[PET-OMat-S (machine-learned potential)] ZrAgZn2 (space group Fm-3m), (110) surface, 9.0 Å film: surface energy per unit area = 1.18 J/m2
[LDA] Al2Ca3Si2(010) surface (space group Immm), 11.1 Å slab (remark: doubtful: it includes the strain energy of another functional's geometry): surface energy per unit area = 1.05 J/m2
[rMS-RPBEl] RbSrCl2Br (space group P4/mbm), (101) surface, 7.0 Å film (remark: doubtful: it includes the strain energy of another functional's geometry): surface energy per unit area = 0.14 J/m2
[BLYP] Y4LaAs5(110) surface (space group C2/m), 7.8 Å slab (remark: doubtful: it includes the strain energy of another functional's geometry): surface energy per unit area = 1.20 J/m2
[r2SCAN] RbLi2F3 (space group I4/mmm), (100) surface, 3.9 Å film: surface energy per unit area = 0.46 J/m2
[HISS] zirconium disulfide(100) surface (space group P21/m), 4.8 Å slab (remark: doubtful: it includes the strain energy of another functional's geometry): surface energy per unit area = 0.17 J/m2
[PET-OMAD-S (machine-learned potential)] SnPdS(001) surface (space group P213), 9.2 Å slab: surface energy per unit area = 0.77 J/m2
[r2SCAN] tungsten dioxide(111) surface (space group Fm-3m), 14.1 Å slab: surface energy per unit area = 1.11 J/m2
[SG4] PtCaAs(11-20) surface (space group P-6m2), 6.3 Å slab (remark: doubtful: it includes the strain energy of another functional's geometry): surface energy per unit area = 1.12 J/m2
[PBEsol] MgGa2 (space group P63/mmc), (0001) surface, 10.2 Å film: surface energy per unit area = 1.38 J/m2
[HSE06] Mo2Sb3(100) surface (space group C2/m), 17.8 Å slab (remark: doubtful: it includes the strain energy of another functional's geometry): surface energy per unit area = 0.70 J/m2
[HSE06] AgLaMgSi2(100) surface (space group I-4m2), 8.5 Å slab (remark: doubtful: it includes the strain energy of another functional's geometry): surface energy per unit area = 1.26 J/m2